Simulation summary

L10 AuPd [P4/mmm, tetragonal], (110) surface, 8.0 Å thick film by GGA-PBEsol → work function 5.43 eV
TiS [P-6m2], (11-20) surface, 11.4 Å film by GGA-PBE → work function 3.64 eV
IrScSi3 [I4mm, tetragonal], (100) surface, 8.1 Å thick film by PW91 → work function 4.44 eV
InSb, thin film exposing the (100) face, ca. 12 Å thick, outermost antimony exchanged for nitrogen by LDA (remark: doubtful) → work function 5.15 eV
ZnSnS2, substitutional In impurity at the Sn site in a sheet, 25% In doping by GGA-PBE (remark: doubtful) → work function 5.54 eV
TiSi, thin film exposing the (100) face, ca. 11 Å thick, outermost titanium exchanged for zirconium by GGA-PBE → work function 3.59 eV
SnPb4Se5 [R-3m, rhombohedral], (11-20) surface, 6.4 Å thick film by GGA-PBEsol → work function 4.13 eV
Ru2LaSi2 [I4/mmm, tetragonal], (100) surface, 6.3 Å thick film by r²SCAN → work function 4.11 eV